PET-MAD (a learned potential) predicts that a Σ19(116) grain boundary in copper with carbon interstitials at sites 1 and 3 and a third carbon atom replacing the host atom at the spacious site has a GB segregation energy E_seg per defect of -0.77 eV and an excess free volume of 0.749 angstrom.
kinetic Monte Carlo on PET-MAD (a learned potential) predicts that O-covered Ag(111) prepared by dosing 1000 L of O2 at 250 K has an O* coverage of 0.23 ML.
PET-MAD (a learned potential, unrelaxed) gives the Sn dopant occupying Si site 1 in layer 1 of an amorphous Ti0.50(Si,Ge)0.50 contact to Si0.5Ge0.5 (3 Ge and 1 Si nearest neighbors, sample 15) an energy of segregation from the bulk of -0.419 eV.
HSE06 (VASP, unrelaxed) gives a-Mo0.33Si0.67/Si interface model 2 with In_Si in plane 2 (site 4, 4 Si in the first shell) an energy of segregation from the bulk of -0.956 eV and a change in electron barrier height (ΔΦ_B,n) of 0.160 eV.
HSE06 + SOC gives the As dopant occupying Si site 1 in layer 5 of an amorphous Ti0.33(Si,Ge)0.67 contact to Si0.5Ge0.5 (1 Ge and 3 Si nearest neighbors, sample 4) an energy of segregation from the bulk of -0.292 eV and a change in electron barrier height (ΔΦ_B,n) of -0.865 eV.
r²SCAN (VASP, relaxed) predicts that the phosphorus dopant occupying silicon site 16 (surrounded by 3 Ti, 1 Ge and 4 Si) in the film of an a-Ti0.50(Si,Ge)0.50-on-Si0.5Ge0.5 contact (wide sample 10) has an energy of segregation from the bulk of -1.28 eV, a change in electron barrier height (ΔΦ_B,n) of -0.083 eV and a ΔV (doped − undoped) of -1.48 Å3.
CCSD(T) at the basis limit predicts that GaH insertion into ClH2Si-F has an insertion activation energy ΔE‡ of 72.75 kJ mol⁻¹ and a reaction energy E_rxn of -24.06 kJ mol⁻¹.
DFT (r2SCAN) predicts that the Ru(20-21) GB with O_i at site 1 and O_i at site 3 has a GB segregation energy E_seg per defect of -1.49 eV, a γ_GB of -0.973 J/m², an excess free volume of 0.676 angstrom and a RA product of 0.8852 fΩ m².
LDA (Quantum ESPRESSO, on a learned potential's structure) predicts that a Σ5 (210) grain boundary in iridium with chlorine replacing the host atom at the spacious site has a GB segregation energy E_seg per defect of -1.90 eV.
a tunnelling model on r²SCAN (VASP, relaxed) gives the B dopant occupying Si site 1 in layer 1 of an amorphous Ti0.50(Si,Ge)0.50 contact to Si0.5Ge0.5 (2 Ge and 2 Si nearest neighbors, sample 13) a log10 of the specific contact resistance in Ω cm² of -9.05.
DFT (r2SCAN) predicts that a-Ti0.50(Si,Ge)0.50/Si0.5Ge0.5 interface model 9 with Ga_Ge in plane 5 (site 3, first shell of 3 Ge and 1 Si) has a ΔV (doped − undoped) of -3.33 Å3, an energy change remaining after removal of the dopant of 0.00085 eV and a magnitude of the irreversible volume change left after dopant removal of 0.38 Å3.
PET-MAD (a learned potential, unrelaxed) predicts that As substituting for Si in plane 4 (site 6, 4 Si neighbors) at the a-Ti0.50Si0.50/Si interface, wide sample 6 has an energy of segregation from the bulk of -0.0345 eV.